Computed values

At the r²SCAN level, Al2MoO6 (P21/c) shows a calculated density of 4.46 g/cm³, a decomposition energy ΔEd (compound minus competing phases) of 56 meV atom⁻¹ and an atomization energy per atom of 6.04 eV per atom.
According to r2SCAN+U, TlFeO(CO3) (#29) has a calculated density of 5.53 g/cm³ and a decomposition energy ΔEd (compound minus competing phases) of 42 meV atom⁻¹.
According to r²SCAN, Sr2CoRh3 (R-3m) has a calculated density of 8.02 g/cm³, a decomposition energy ΔEd (compound minus competing phases) of 63 meV atom⁻¹, an atomization energy per atom of 4.26 eV per atom and a D(EF) of 0.68 per eV per atom.
According to r2SCAN+rVV10, Fr2RaSrBi2 (P-4m2) has a calculated density of 6.05 g/cm³.
According to r²SCAN, Nb3Si (#63) (NM calculation) has a calculated density of 7.43 g/cm³, an atomization energy per atom of 6.44 eV per atom and a D(EF) of 0.497 per eV per atom. When Nb3Si (hexagonal) is measured, the density is 7.8 g/cm³.
According to r²SCAN, Tl2Mg3PdO8 (#166) has a calculated density of 7.00 g/cm³, a decomposition energy ΔEd (compound minus competing phases) of 15 meV atom⁻¹ and an atomization energy per atom of 4.26 eV per atom.
According to r²SCAN, CuPt-type In0.5Ga0.5P has a calculated density of 4.45 g/cm³, a decomposition energy ΔEd (compound minus competing phases) of 42 meV atom⁻¹ and an atomization energy per atom of 3.41 eV per atom.
At the r2SCAN+rVV10 level, AuTaSbS5 (#6) shows a calculated density of 6.20 g/cm³, a decomposition energy ΔEd (compound minus competing phases) of 154 meV atom⁻¹, an atomization energy per atom of 4.23 eV per atom and a D(EF) of 0.15 per eV per atom.
At the r2SCAN+rVV10 level, Mn3AlAs3 (#136) shows a calculated density of 4.77 g/cm³ and an atomization energy per atom of 3.62 eV per atom.
At the r²SCAN level, MgIn2S4 (#74) shows a calculated density of 4.07 g/cm³, a decomposition energy ΔEd (compound minus competing phases) of -7 meV atom⁻¹ and an atomization energy per atom of 3.66 eV per atom. Experimentally, MgIn2S4 (spinel, Fd-3m) has a density of 4.132 g/cm³ (X-ray density).
At the r²SCAN level, TaSiO4 (#62) shows a calculated density of 6.58 g/cm³, a decomposition energy ΔEd (compound minus competing phases) of 114 meV atom⁻¹ and an atomization energy per atom of 6.86 eV per atom.
At the r2SCAN+rVV10 level, BaBi3 (#12) shows a calculated density of 8.52 g/cm³, a decomposition energy ΔEd (compound minus competing phases) of 20 meV atom⁻¹, an atomization energy per atom of 3.06 eV per atom and a D(EF) of 0.22 per eV per atom.
At the r²SCAN level, Zn2Sc2O5 (#9) shows a calculated density of 4.77 g/cm³ and an atomization energy per atom of 5.61 eV per atom.
According to r²SCAN, Zn2TiMoN4 (R3m) has a calculated density of 6.54 g/cm³, a decomposition energy ΔEd (compound minus competing phases) of 80 meV atom⁻¹ and an atomization energy per atom of 4.75 eV per atom.
At the r²SCAN level, Sr2WO4S (#2) shows a calculated density of 5.16 g/cm³ and an atomization energy per atom of 5.93 eV per atom.
At the r²SCAN level, DyYbHf (#129) shows a calculated density of 10.16 g/cm³ and a D(EF) of 1.06 per eV per atom.